LaNiRhSn2 (P4/nmm), neutral Rh vacancy, 30-atom cell / DFT (PBEsol) / D(E) averaged from about 0.4 eV below to about 0.4 eV above EF: 0.601 states/eV per atom
niobium sulfide (Nb3S4) (P63/m, No. 176), C substituting for S (C_S) (4-fold site), doped with 12.5% carbon / DFT (r2SCAN) / D(E) averaged from about 0.4 eV below to about 0.4 eV above EF: 0.389 states/eV per atom
Y-Cr-Fe compound Y2CrFe (R3m, No. 160), vanadium substituting for Cr, 1 out of 7 / hybrid DFT (HSE06) / D(E) averaged from about 0.4 eV below to about 0.4 eV above EF: 0.795 states/eV per atom
Ti-Co-Pt-Al compound TiCoPtAl (I-4m2, No. 119), Hf substituting for Ti (Hf_Ti), 1 out of 8 / DFT (PBEsol) (remark: doubtful: the average over energy may be far from the value at the Fermi level itself, and can even change the other way) / D(E) averaged from about 0.4 eV below to about 0.4 eV above EF: 0.618 states/eV per atom
Mg-Bi compound Mg4Bi3 (I-43d, No. 220) / DFT (r2SCAN) / D(E) averaged from about 0.4 eV below to about 0.4 eV above EF: 0.483 states/eV per atom
CaYIrZn (C2) / HSEsol+SOC / D(E) averaged from about 0.4 eV below to about 0.4 eV above EF: 0.513 states/eV per atom
Ca2PdPtAu2Al4 (Amm2) / DFT (r2SCAN) / D(E) averaged from about 0.4 eV below to about 0.4 eV above EF: 0.451 states/eV per atom / Voigt–Reuss–Hill shear modulus: 24.29 GPa / E_VRH: 66.94 GPa / highest phonon frequency at q = 0 for the cell used in the calculation: 357.4 cm-1 / enthalpy of mixing ΔH_mix from the I4mm end members CaPtAuAl2 and CaPdAuAl2: -0.806 meV per atom / Poisson's ratio νH in the Hill approximation: 0.378
ScSe5 (Cmcm), Te substituting for Se (3-fold site), 1 in 30 / TASK (remark: doubtful) / D(E) averaged from about 0.4 eV below to about 0.4 eV above EF: 0.282 states/eV per atom
Mn-Ga compound MnGa3 (Fmmm, No. 69) / hybrid DFT (HSE06) / D(E) averaged from about 0.4 eV below to about 0.4 eV above EF: 0.345 states/eV per atom / spin polarization near EF: -5.87 % / Voigt–Reuss–Hill shear modulus: 29.84 GPa / E_VRH: 76.81 GPa / maximum local spin moment: 4.282 μ_B / Poisson's ratio νH in the Hill approximation: 0.287
Hf8Co4CuRh3 (I4/mmm) / DFT (r2SCAN) (remark: doubtful: the cells may be in different spin or electronic states, so their differences needn't come from the stated change) / D(E) averaged from about 0.4 eV below to about 0.4 eV above EF: 0.615 states/eV per atom
yttrium palladium zinc germanide (Y3PdZn3Ge2) (P31m, No. 157), neutral Zn antisite on the Ge site (Zn_Ge), 54-atom supercell / mBEEF / D(E) averaged from about 0.4 eV below to about 0.4 eV above EF: 0.401 states/eV per atom
Nb-V-Sn compound Nb14VSn (P4/mmm, No. 123), neutral Nb vacancy defect (Va_Nb) (site 2 of 5), 32-atom supercell / optB88-vdW / D(E) averaged from about 0.4 eV below to about 0.4 eV above EF: 1.117 states/eV per atom
L12 TaRh3, Al substituting for Rh (Al_Rh), doped with 8.33% aluminum / DFT (r2SCAN) / D(E) averaged from about 0.4 eV below to about 0.4 eV above EF: 0.484 states/eV per atom
LaSnBi2 (C2/m) / hybrid DFT (HSE06) / D(E) averaged from about 0.4 eV below to about 0.4 eV above EF: 0.518 states/eV per atom
CuSbF6 (P-31c, No. 163), Mg substituting for Cu (Mg_Cu), 1 out of 6 / SOGGA / D(E) averaged from about 0.4 eV below to about 0.4 eV above EF: 0.180 states/eV per atom
Mg-Ag-Sn compound Mg6Ag5Sn (Immm, No. 71), Sb substituting for Sn (Sb_Sn), 1 out of 4 / HSE03 / D(E) averaged from about 0.4 eV below to about 0.4 eV above EF: 0.252 states/eV per atom
Ti-Co compound TiCo (Pnma, No. 62), neutral Co vacancy defect (Vac_Co), 32-atom supercell / DFT (r2SCAN) / D(E) averaged from about 0.4 eV below to about 0.4 eV above EF: 0.823 states/eV per atom
Y-Pd-Au-Ag compound YPdAuAg (I-4m2, No. 119), neutral Y vacancy defect (Vac_Y), 32-atom supercell / TM / D(E) averaged from about 0.4 eV below to about 0.4 eV above EF: 0.431 states/eV per atom
Mo-Pt compound MoPt2 (C2/m, No. 12) / DFT (r2SCAN) / D(E) averaged from about 0.4 eV below to about 0.4 eV above EF: 0.574 states/eV per atom
Ta4ZnC2P (P-6m2) / mBEEF / D(E) averaged from about 0.4 eV below to about 0.4 eV above EF: 0.301 states/eV per atom
La-Sn-Bi compound La3Sn4Bi (I4/mcm, No. 140), Mg substituting for Sn (Mg_Sn), 1 out of 16 / r²SCAN+SOC / D(E) averaged from about 0.4 eV below to about 0.4 eV above EF: 0.534 states/eV per atom
In4AlN2As3 (P1, No. 1) / hybrid DFT (HSE06) / D(E) averaged from about 0.4 eV below to about 0.4 eV above EF: 0.083 states/eV per atom
Hf6C3N2O (P-1, No. 2), neutral N vacancy defect (Vac_N), 36-atom supercell / HSEsol / D(E) averaged from about 0.4 eV below to about 0.4 eV above EF: 0.207 states/eV per atom
scandium iron phosphide (ScFe4P2) (P42/mnm, No. 136), Cu substituting for Fe (Cu_Fe), 1 out of 16 / HSEsol / D(E) averaged from about 0.4 eV below to about 0.4 eV above EF: 0.284 states/eV per atom / spin polarization near EF: -43.92 % / total spin moment ms of the cell: 40.26 μ_B / maximum local spin moment: 2.953 μ_B
Mg-Ag-Sn compound MgAg12Sn3 (P4/mmm, No. 123), neutral Ag vacancy defect (Vac_Ag) (site 1 of 5), 32-atom supercell / revTPSS / D(E) averaged from about 0.4 eV below to about 0.4 eV above EF: 0.329 states/eV per atom
vanadium molybdenum germanide (VMo4Ge3) (C2/c, No. 15), neutral Mo vacancy defect (Va_Mo), 32-atom supercell / DFT (PBEsol) / D(E) averaged from about 0.4 eV below to about 0.4 eV above EF: 0.657 states/eV per atom
Zr4CO (Pnc2, No. 30), neutral O vacancy defect (Vac_O), 24-atom supercell / MS-PBEl / D(E) averaged from about 0.4 eV below to about 0.4 eV above EF: 0.765 states/eV per atom
Y2BiO2 (I4/mmm) / DFT-LDA / D(E) averaged from about 0.4 eV below to about 0.4 eV above EF: 0.122 states/eV per atom
Hf2PdNi9 (P4/mmm) / r²SCAN+rVV10 / D(E) averaged from about 0.4 eV below to about 0.4 eV above EF: 0.782 states/eV per atom / spin polarization near EF: -48.32 % / maximum local spin moment: 0.766 μ_B
TiSnS2Se2 (Imm2), Sb substituting for Ti, 1 in 6 / DFT (r2SCAN) / D(E) averaged from about 0.4 eV below to about 0.4 eV above EF: 0.252 states/eV per atom
γ-MoC (P-6m2, No. 187), Lu substituting for Mo (Lu_Mo), 1 out of 18 / r²SCAN+SOC / D(E) averaged from about 0.4 eV below to about 0.4 eV above EF: 0.327 states/eV per atom
Nb-W-Al compound NbWAl10 (P312, No. 149), Cd substituting for Al (Cd_Al) (site 2 of 5), 1 out of 40 / DFT (PBEsol) / D(E) averaged from about 0.4 eV below to about 0.4 eV above EF: 0.421 states/eV per atom